gas-phase reaction Li(OiPr) → LiH + Me2CO / transition-state theory on PBE0-D3(BJ)//ωB97M-V (remark: not checked against measurements; the saddle lies below the separated products) / log10 k_uni (s⁻¹) in the high-pressure limit at 200 °C -4.0 / log10 k_uni (s⁻¹) in the high-pressure limit at 300 °C -0.3 / log10 k_uni (s⁻¹) in the high-pressure limit at 400 °C 2.4
C (carbon) (Fd-3m), nickel interstitial (Ni_i) / DFT (r2SCAN) / QTAIM charge of the Ni atom with the defect in the +1 charge state 0.68 e / QTAIM charge of the Ni atom with the defect in the 0 charge state 0.61 e